According to r²SCAN+rVV10, TaF5 on α-cristobalite SiO2(101) with 2.4 trimethylsiloxy and 2.4 OH groups per nm² (coverage 0.61 per nm², intact) (remark: distant slab atoms move, so it may depend on the cell's size; one of several forms of this termination) has a Bader net charge on the adsorbed molecule or its fragments of -0.12 e and an adsorption-induced change in vacuum level, ΔE_vac of 0.37 eV.
According to r²SCAN+rVV10, SiH2I2 adsorbed on hydroxylated α-Al2O3(0001), with 15.3 bridging OH per nm² (coverage 0.73 per nm², intact) has a Bader net charge on the adsorbed molecule or its fragments of 0.08 e and an adsorption-induced change in vacuum level, ΔE_vac of 1.47 eV.
According to rev-vdW-DF2, NH3 adsorbed on Rh(111) precovered with 1.9 acac per nm² (1.57 nm² cell, acac: acetylacetonate) has a net adsorbate charge (Bader partitioning of the electron density) of 0.20 e, a change in work function due to adsorption of -0.27 eV and a highest adsorbate normal-mode frequency (harmonic approximation) of 3445 cm⁻¹.
According to rev-vdW-DF2, AlH(iPr-amd) adsorbed on Al/Ni-terminated NiAl(110) (iPr-amd: N,N'-diisopropylacetamidinate) has a net adsorbate charge (Bader partitioning of the electron density) of 0.70 e, a ΔWF on adsorption, 1.64 nm² per adsorbate of -1.07 eV and a highest adsorbate normal-mode frequency (harmonic approximation) of 3092 cm⁻¹.
At the r²SCAN+rVV10 level, atomic Cl adsorbed on a free monolayer of h-BN (coverage 0.74 per nm²) shows a Bader net charge on the adsorbed molecule or its fragments of -0.30 e, an adsorption-induced change in vacuum level, ΔE_vac of 0.57 eV and an adsorbate magnetic moment, Hirshfeld spin analysis, magnitude of 0.63 μ_B.
According to rev-vdW-DF2, BH adsorbed on the Ru (10-15) facet has a net adsorbate charge (Bader partitioning of the electron density) of -0.19 e, a ΔWF on adsorption, 1.35 nm² per adsorbate of 0.04 eV and a highest adsorbate normal-mode frequency (harmonic approximation) of 1749 cm⁻¹.
At the r²SCAN+rVV10 level, BCl3 adsorbate on Si(111) with a complete Si–H termination layer (coverage 0.87 per nm², intact) shows a Bader net charge on the adsorbed molecule or its fragments of -0.01 e and an adsorption-induced change in vacuum level, ΔE_vac of -0.04 eV.
According to rev-vdW-DF2, atomic Si adsorbed on Si-terminated ZrSi2(021) (axes c < a < b) has a net adsorbate charge (Bader partitioning of the electron density) of -0.11 e, a ΔWF on adsorption, 0.92 nm² per adsorbate of 0.01 eV and a highest adsorbate normal-mode frequency (harmonic approximation) of 322 cm⁻¹.
According to rev-vdW-DF2, BO adsorbed on the Co/Si-terminated CoSi(100) surface has a net adsorbate charge (Bader partitioning of the electron density) of -0.65 e, a ΔWF on adsorption, 1.17 nm² per adsorbate of 0.18 eV and a highest adsorbate normal-mode frequency (harmonic approximation) of 1420 cm⁻¹.
At the rev-vdW-DF2 level, CHCHCHCCHCHO adsorbed on the Ir (111) facet shows a net adsorbate charge (Bader partitioning of the electron density) of -0.69 e, a ΔWF on adsorption, 1.03 nm² per adsorbate of -1.21 eV and a highest adsorbate normal-mode frequency (harmonic approximation) of 2992 cm⁻¹.
According to r²SCAN+rVV10, O2 on the hydroxylated (0001) surface of hexagonal La2O3 carrying 10.0 OH groups per nm² (coverage 0.83 per nm², intact) (remark: one of several forms of this termination; the surface is metastable, as it has a lower form) has a Bader net charge on the adsorbed molecule or its fragments of -0.06 e, an adsorption-induced change in vacuum level, ΔE_vac of 0.04 eV and an adsorbate magnetic moment, Hirshfeld spin analysis, magnitude of 1.92 μ_B.
According to rev-vdW-DF2, CH3CH(C)OH adsorbed on the Co (0001) facet has a net adsorbate charge (Bader partitioning of the electron density) of -0.46 e, a ΔWF on adsorption, 0.85 nm² per adsorbate of -0.08 eV and a highest adsorbate normal-mode frequency (harmonic approximation) of 3542 cm⁻¹.
At the rev-vdW-DF2 level, atomically adsorbed carbon on CO-covered CoSi2(111) (Si-terminated, initial CO coverage 3.6/nm²) (1.12 nm² cell) shows a net adsorbate charge (Bader partitioning of the electron density) of -1.66 e, a change in work function due to adsorption of 0.05 eV and a highest adsorbate normal-mode frequency (harmonic approximation) of 719 cm⁻¹.
At the r²SCAN+rVV10 level, H2O on clean β-Si3N4(0001) (coverage 0.67 per nm², intact) (remark: the search probably missed a loosely bound state; the surface is metastable, as it has a lower form; at best metastable, as a reacted form is lower in r2SCAN+rVV10) shows a Bader net charge on the adsorbed molecule or its fragments of -0.07 e and an adsorption-induced change in vacuum level, ΔE_vac of 0.01 eV.
At the r²SCAN+rVV10 level, HfI4 adsorbed on bare θ-TaN(0001), ending in Ta (coverage 1.12 per nm², intact) (remark: partly dissociated, with a bond stretched by over 18%; the surface is metastable, as it has a lower form) shows a Bader net charge on the adsorbed molecule or its fragments of -1.58 e and an adsorbate-induced work function change of -1.83 eV.
According to r²SCAN+rVV10, acetylacetone (enol) adsorbed on bare RuAl(110) (coverage 1.00 per nm², intact) has a Bader net charge on the adsorbed molecule or its fragments of -1.20 e and an adsorbate-induced work function change of -0.95 eV.
According to rev-vdW-DF2, Mo(cyclo[CCHCHCHCH]) adsorbed on Si-terminated Mo3Si(110) has a net adsorbate charge (Bader partitioning of the electron density) of -0.44 e, a ΔWF on adsorption, 1.35 nm² per adsorbate of -0.42 eV and a highest adsorbate normal-mode frequency (harmonic approximation) of 3151 cm⁻¹.
At the rev-vdW-DF2 level, single-atom O adsorbate on the Mo(321) facet shows a net adsorbate charge (Bader partitioning of the electron density) of -1.09 e, a ΔWF on adsorption, 1.11 nm² per adsorbate of 0.09 eV and a highest adsorbate normal-mode frequency (harmonic approximation) of 491 cm⁻¹.
At the rev-vdW-DF2 level, CH3C(CH)NCCHN adsorbed on the Al/Co-terminated CoAl(110) surface shows a net adsorbate charge (Bader partitioning of the electron density) of -2.79 e, a ΔWF on adsorption, 0.91 nm² per adsorbate of -0.77 eV and a highest adsorbate normal-mode frequency (harmonic approximation) of 3033 cm⁻¹.
At the r²SCAN+rVV10 level, ZrCl4 on clean β-Mo2N(001) (coverage 0.69 per nm², intact) (remark: the surface is metastable, as it has a lower form) shows a Bader net charge on the adsorbed molecule or its fragments of -0.86 e and an adsorbate-induced work function change of 0.24 eV.
At the r²SCAN+rVV10 level, hydroxylated bixbyite Y2O3(111) (3.1 bridging OH per nm²) with adsorbed N2 (coverage 0.52 per nm², intact) shows a Bader net charge on the adsorbed molecule or its fragments of -0.03 e and an adsorption-induced change in vacuum level, ΔE_vac of -0.02 eV.
According to rev-vdW-DF2, N(CH3)2 adsorbed on Al/Sc-terminated Al3Sc(111) has a net adsorbate charge (Bader partitioning of the electron density) of -0.86 e, a ΔWF on adsorption, 1.16 nm² per adsorbate of -0.42 eV and a highest adsorbate normal-mode frequency (harmonic approximation) of 2959 cm⁻¹.
At the rev-vdW-DF2 level, Ru(cyclo[C(CHCH3)CHCHCHCH]) adsorbed on Ru/Si-terminated CsCl-type RuSi(110) shows a net adsorbate charge (Bader partitioning of the electron density) of -0.21 e, a ΔWF on adsorption, 0.97 nm² per adsorbate of -1.16 eV and a highest adsorbate normal-mode frequency (harmonic approximation) of 3152 cm⁻¹.
At the r²SCAN+rVV10 level, NH3 adsorbed on the hydroxylated monoclinic ZrO2 (001) surface (7.5 bridging OH/nm²) (coverage 0.93 per nm², intact) shows a Bader net charge on the adsorbed molecule or its fragments of 0.07 e and an adsorption-induced change in vacuum level, ΔE_vac of -0.57 eV.
At the rev-vdW-DF2 level, B(ads) on IrAl(110), Al/Ir-terminated shows a net adsorbate charge (Bader partitioning of the electron density) of 0.12 e, a ΔWF on adsorption, 1.02 nm² per adsorbate of -0.05 eV and a highest adsorbate normal-mode frequency (harmonic approximation) of 641 cm⁻¹.
At the r²SCAN+rVV10 level, SiH3(NMe2) adsorbed on Ge(100)-(2×1), with one OH and one H on each dimer, and every OH on the same side of the row (coverage 0.78 per nm², intact) (remark: at best metastable, as a reacted form is lower in r2SCAN+rVV10) shows a Bader net charge on the adsorbed molecule or its fragments of 0.06 e and an adsorption-induced change in vacuum level, ΔE_vac of -0.38 eV.
According to rev-vdW-DF2, SiHCl2 adsorption on Ni-terminated δ-Ni2Si(100), axes ordered b < a < c has a net adsorbate charge (Bader partitioning of the electron density) of -0.03 e, a ΔWF on adsorption, 1.05 nm² per adsorbate of 0.16 eV and a highest adsorbate normal-mode frequency (harmonic approximation) of 1564 cm⁻¹.
According to r²SCAN+rVV10, atomic O adsorbed on bare ZrN(100) (coverage 0.73 per nm²) (remark: the program warned about an electronic state; a bond of the surface opens) has a Bader net charge on the adsorbed molecule or its fragments of -1.14 e, an adsorbate-induced work function change of 0.78 eV and an adsorbate magnetic moment, Hirshfeld spin analysis, magnitude of 0.00 μ_B.
According to rev-vdW-DF2, Pt(MeCp)(CH3)3 adsorbed on Si-terminated PtSi(011) (axes b < a < c) precovered with 3.8 N(CH3)2 per nm² (1.58 nm² cell) has a net adsorbate charge (Bader partitioning of the electron density) of -0.01 e, a change in work function due to adsorption of 0.06 eV and a highest adsorbate normal-mode frequency (harmonic approximation) of 3150 cm⁻¹.
At the rev-vdW-DF2 level, the SiHCl2/TiSi2(021) adsorption system (C49 phase, Si outermost layer, axes ordered a < c < b) shows a net adsorbate charge (Bader partitioning of the electron density) of -0.40 e, a ΔWF on adsorption, 1.36 nm² per adsorbate of 0.04 eV and a highest adsorbate normal-mode frequency (harmonic approximation) of 1724 cm⁻¹.
According to r²SCAN+rVV10, SiMe3(NEt2) adsorbed on bare monoclinic WO3(001) (coverage 0.92 per nm², intact) (remark: the gap nearly closes, so it's sensitive to the cell and method; at best metastable, as a reacted form is lower in r2SCAN+rVV10) has a Bader net charge on the adsorbed molecule or its fragments of 0.32 e, an adsorption-induced change in vacuum level, ΔE_vac of -1.29 eV and an adsorbate magnetic moment, Hirshfeld spin analysis, magnitude of 0.25 μ_B.
At the rev-vdW-DF2 level, SiCH2CHCH2 adsorbed on Ni/Si-terminated NiSi(111) (remark: a pose that displaces a surface atom is lower) shows a net adsorbate charge (Bader partitioning of the electron density) of -1.02 e, a ΔWF on adsorption, 1.16 nm² per adsorbate of -0.48 eV and a highest adsorbate normal-mode frequency (harmonic approximation) of 2990 cm⁻¹.